Computed values

Ge1 Li2 Pb1 S4 (I-42m) was studied in DD-r²SCANH, where its theoretical direct band gap equals 3.478 eV.
Within HSE06+BSE, As2 Na1 O7 Y1 (C2) (uniaxially strained by -1% along [100]) is found to have a binding energy of the lowest zero-momentum exciton of 1.171 eV, a lowest dipole-allowed exciton energy of 4.742 eV and a refractive index at λ = 589 nm from the Bethe–Salpeter equation of 1.807.